DFT results

LC-ωPBE-D3(BJ)/SMD//B3LYP-D4 gives HF-mediated Si–N bond breaking with H3O⁺ participation in the Si(NH2)3-NHSi(NH2)3 cluster model of SiN_x in aqueous media (explicit solvation by 3 extra waters, 1 molar etchant in preassociated form, associative channel) (remark: this method missed its lab check; in ωB97M-V/SMD it lies below a neighboring minimum, so is no barrier from that side) a Gibbs energy of the sixth transition state relative to the separated reactants (H transfer, 25 °C) of -138.9 kJ/mol.

r2SCAN-D4/SMD//B3LYP-D4 predicts that H3PO4-promoted Si–N bond cleavage by H2O in aqueous solution at a Si(OH)-NH corner of the silicon nitride model cage Si4(NH)6 (H on the other corners) (plus 3 explicit H2O, etchant conc. 1 M, proceeding associatively) (remark: this method missed its lab check; in ωB97M-V/SMD it lies below a neighboring minimum, so is no barrier from that side) has a Gibbs energy of the sixth transition state relative to the separated reactants (Si-N breaks, 25 °C) of -22.6 kJ/mol.